Calculated properties

According to HSE06 hybrid DFT, polar orthorhombic (Pca21) Hf0.5Zr0.5O2 with B on 6.25% of the cation sites and compensating vacancies on 1.56% of the O sites (stress-free, one quasi-random Hf15Zr15B2O63 cell, single domain, axis 1 the long one and 3 along the polarization as counted from fluorite) (remark: not checked against measurements; uncertain, as one strain is very soft) has a piezoelectric constant d33 of -1.8 pm/V, a piezoelectric constant d31 of -3.5 pm/V, a piezoelectric constant d32 of -1.8 pm/V, a piezoelectric constant d15 of -5.5 pm/V and a piezoelectric constant d24 of 6.0 pm/V.
According to r2SCAN meta-GGA, the complex formed by a Zr vacancy and a Si atom occupying a Hf lattice site (V(Zr)–Si(Hf)) in ordered Hf0.5Zr0.5O2 in No. 7 (polar orthorhombic phase, Hf and Zr in alternate (001) planes, charge -4, C1 symmetry, local vibrational mode: the highest of 4, mainly a stretch of O-Si) (remark: its lab check passed, but had no case like this) has an isotope shift of the harmonic wavenumber (³⁰Si in place of ²⁸Si at the defect's Si) of -12.3 cm-1 and an isotope shift of the harmonic wavenumber (¹⁸O in place of ¹⁶O at an O 1.58 Å from the defect's Si) of -34.4 cm-1.
At the r2SCAN meta-GGA level, a B atom occupying a Ca lattice site (B(Ca)) in calcium fluoride in No. 225 shows a distance from the B atom to its nearest neighbour, F (charge -3) of 1.46 Å and a displacement of the B atom from the lattice site (charge -3) of 1.77 Å.
According to scalar-relativistic MP2, the H–Rb pair (neutral atoms, isolated) (lowest potential curve found, separated-atom asymptote set to zero) (remark: not checked against measurements) has an interaction energy (0.6 Å apart) of 62.79 eV, an interaction energy (0.8 Å apart) of 25.90 eV, an interaction energy (0.9 Å apart) of 17.54 eV, an interaction energy (1 Å apart) of 12.34 eV, an interaction energy (1.1 Å apart) of 8.548 eV and an interaction energy (1.2 Å apart) of 5.923 eV.